{"compound": "CsCN7", "space_group": "P2_12_12_1, no. 19", "method": "r²SCAN", "mean vibrational wavenumber of the Cs sublattice [1/cm]": 53, "mean vibrational wavenumber of the C sublattice [1/cm]": 934, "mean vibrational wavenumber of the N sublattice [1/cm]": 675}
{"compound": "A-site-ordered spinel CuInCr4Se8", "method": "r²SCAN", "mean vibrational wavenumber of the Cu sublattice [1/cm]": 110, "mean vibrational wavenumber of the In sublattice [1/cm]": 131, "mean vibrational wavenumber of the Cr sublattice [1/cm]": 223, "mean vibrational wavenumber of the Se sublattice [1/cm]": 160}